DFT results

According to PBE0-D3(BJ)/SMD//B3LYP-D4 with 12 explicit outer waters, the aqueous equilibrium [Co(H2O)6]²⁺ + CH3O3S⁻ ⇌ [Co(CH3O3S)(H2O)5]⁺ + H2O (ligand, in any protonation state: methanesulfonate) (remark: the same calculation in ωB97M-V/SMD missed its lab check; the method's mean absolute error on like measurements is 2.2 log units) has a log K for binding at 25 °C of 3.1.